Au2BiAsO8 (space group No. 5), under uniaxial strain of +3% in the [100] direction by CHGNet 0.3.0 (machine-learned potential) -> volume 17.0 Å³ per atom
Er2Ni21B6 (space group No. 225) by PBE -> volume 10.4 Å³ per atom
Cd3Se2Te (space group No. 139) by PBEsol -> volume 24.0 Å³ per atom
Pt6GaBi (space group No. 123) by PET-OMAD-S (machine-learned potential) -> volume 16.0 Å³ per atom